First-principles data

formula	symmetry	functional	volume [Å³ per atom]
RuSi$_{2}$	Fm-3m	r²SCAN	15
TaNb$_{4}$CN$_{4}$	P-6m2	PBE	11